When the splitting of surface-bound Mo(N(CH3)2)4 into the adsorbates Mo(CH3NCH2)(N(CH3)2)3 and H on the (110) face of molybdenum carrying 9.1 preadsorbed carbon atoms per nm² (A = 1.75 nm²) is calculated with rev-vdW-DF2 (remark: this method missed its lab check on clean surfaces' barriers; the layer has a lower arrangement that the search missed; the surface itself rearranges; counts from the reactant's rearranged layer; may include a further rebuilding of the surface; the clean surface's value is doubtful; the clean surface's cell may differ in width), the ΔΔE_TS (covered − clean, each vs. gas phase) is -0.23 eV. We ran r²SCAN+rVV10//rev-vdW-DF2 on the reaction Ru(Me-amd)2(CO)2* + H* → Ru(Me-amd)(CO)2* + HMe-amd* on Ru(0001) precovered with 5.0 H per nm² (1.59 nm² cell, HMe-amd: N,N'-dimethylacetamidine, Me-amd: N,N'-dimethylacetamidinate) (remark: the same calculation in rev-vdW-DF2 missed its lab check on clean surfaces' barriers; the saddle has no imaginary mode on a rigid slab; the search may have missed a lower arrangement of the layer; the clean surface's value is doubtful; the barrier may be too low, as DFT didn't follow the whole path; DFT didn't follow the whole path; the clean surface's cell may differ in width) and found that its ΔΔE_TS (covered − clean, each vs. gas phase) is 0.00 eV. When the reaction Rh(C2H4)2(Cp)* → Rh(C2H4)(Cp)* + C2H4* on Rh(111) precovered with 5.1 H per nm² (A = 1.57 nm²) is calculated with RPBE//rev-vdW-DF2 (remark: a lower path, on which other bonds change too, may exist; only an estimate, as no saddle converged), the ΔΔE_TS (covered − clean, each vs. gas phase) is -0.45 eV. We ran rev-vdW-DF2 on the dissociation of Ir(acac)3* into Ir(acac)2* and acac* on Ir(111) with 5.0 preadsorbed O atoms per nm² (1.61 nm² cell, acac: acetylacetonate) (remark: this method missed its lab check on clean surfaces' barriers; the clean surface was searched harder than the layer; DFT didn't follow the whole path; the clean surface's value is doubtful) and found that its ΔΔE_TS (covered − clean, each vs. gas phase) is 0.40 eV.